DFT results

| Crystal | Symmetry | measured | Method | Shear elastic modulus [GPa] | Young's modulus E [GPa] |
|---|---|---|---|---|---|
| Mg7Al22O40 | Cm | - | r²SCAN | 112 | 284 |
| Cd2ZnS3 | Cmc21 | - | r²SCAN | 22 | 59 |
| CaCd2P2 | P-3m1 | - | r²SCAN | 38 | 95 |
| YP5 | P21/m | - | r²SCAN | 46 | 114 |
| Gd3NCl6 | P-1 | - | r2SCAN+rVV10 | 24 | 60 |
| InGaAlSb3 | Imm2 | - | r2SCAN+rVV10 | 29 | 73 |
| Ba2Se3 | C2/m | - | r2SCAN+rVV10 | 10 | 27 |
| Ti2VO5 | Cmcm | - | r2SCAN+U | 74 | 197 |
| paraelectric hexagonal YMnO3 | - | - | r²SCAN | 78 | 203 |
| CaSc4O6 | Cmcm | - | r²SCAN | 82.9 | 213 |
| LuNiC2 | Cm | - | r²SCAN | 111 | 274 |
| SrSi2 | P4332 | - | r²SCAN | 35 | 89 |
| Ti4Ni4Ge7 | I4/mmm | - | GGA-PBEsol | 89 | 225 |
| Na2Mo2O7 | Cmce | - | r²SCAN | 27 | 68 |
| ScTaC2 | R-3m | - | r²SCAN | 189 | 450 |
| Mo2Fe3Si | P63/mmc | - | r²SCAN | 123 | 311 |
| Ba3Fe2O6 | I4/mmm | - | r2SCAN+U | 49 | 127 |
| double perovskite LiLa2SbO6 | - | - | r²SCAN | 58 | 144 |
| Mg2Ni6B | Fm-3m | - | r²SCAN | 65 | 172 |
| Hf3C2O | C2/m | - | r²SCAN | 161 | 391 |
| Y3RuGe2 | Pnma | - | r²SCAN | 40 | 103 |
| MgTiF6 | R-3 | - | r²SCAN | 31 | 58 |
| SnMo6Se8 | R-3 | - | GGA-PBEsol | 27 | 72 |
| Ni2O(PO4) | Pnma | - | r²SCAN | 67 | 177 |
| Gd2S3-type Y2O3 | - | Y2O3 (Ia-3): shear modulus 65 GPa, Young's modulus 170 GPa (ceramic) | r²SCAN | 74 | 193 |
| Ga4Al2O9 | P-1 | - | r²SCAN | 90 | 233 |
| stannite Cu2ZnSiTe4 | - | - | r²SCAN | 28 | 72 |
| Gd2Ni8P | Amm2 | - | r²SCAN | 67 | 175 |
| MgCo3O6 | C2/m | - | r²SCAN | 85 | 214 |
| YCuSeS | P3m1 | - | r²SCAN | 33 | 85 |
| Ag3AlF6 | C2/m | - | r2SCAN+rVV10 | 18 | 51 |
| LaPS | Pnma | - | r²SCAN | 44 | 109 |